Computed values

* CaLiN (No. 62): r2SCAN's bands fitted to HSE06's (with spin-orbit coupling) band gap of the bands used, in HSE06 with spin-orbit coupling 2.43 eV